tetragonal Au2GaSnSr (#119)
functional: r²SCAN
5s orbital population per Sn atom (occupied states): 1.5
occupied Sn 5s band center relative to the Fermi level: -7.44 eV
5p orbital population per Sn atom (occupied states): 2.9
occupied Sn 5p band center relative to the Fermi level: -3.37 eV